Simulation summary

| formula | case | method | remark | energy change on moving the solute from an interstitial site in bulk W to the most stable segregation site [eV] |
|---|---|---|---|---|
| boron at the Σ9 (221)[1-10] symmetric tilt grain boundary in bcc tungsten | A = 0.90 nm² per solute | PBEsol | the same calculation in r2SCAN missed its lab check | -3.55 |